First-principles data

PtNi3Si4 in P21/m, (010) surface, 3.4 Å film / r2SCAN+rVV10 / density of states N(E) averaged over approximately E_F ± 0.2 eV 0.426 states/eV per atom
ScTi3(001) surface in No. 59, 10.4 Å thick film / GAM / E_vac − E_F 3.26 eV
GaAl2P2Sb in No. 119, Al-site Sn (SnAl), 1/10 substitution / r²SCAN / cell parameter a 4.066 angstrom / lattice parameter c 17.09 angstrom / average distance from the dopant site to its 4 nearest neighbors 2.701 angstrom / ΔV_atom/V_atom 1.692 %
Pd2ZnIn in No. 123, In-site Si (SiIn), 1/8 substitution / GGA-PBEsol / density of states N(E) averaged over approximately E_F ± 0.4 eV 0.353 states/eV per atom
Na3Ag3Mn3Te5S in No. 143, pair in the far arrangement / HSE (remark: not the ground state) / shortest S···S pair distance d_min 8.905 angstrom
barium zincate (BaZnO2) in No. 33, (100)-oriented surface, 6.3 Å thick film / SevenNet-l3i5 (machine-learned potential) / surface energy 0.31 J/m²
TaWMo2Se8 in Imm2 / LDA / density of states N(E) averaged over approximately E_F ± 0.4 eV 0.279 states/eV per atom
HgP2(001) surface in No. 96, 14.7 Å thick film / GGA-PBEsol / surface energy 0.41 J/m²